Formula & Symmetry & Theory & D(E$_{F}$) [per eV per atom] \\
\hline
Ti$_{2}$AlO & P6$_{3}$/mmc, No. 194 & r²SCAN & 0.60 \\
ScTa2Ru2 & Cmcm & r²SCAN & 0.35 \\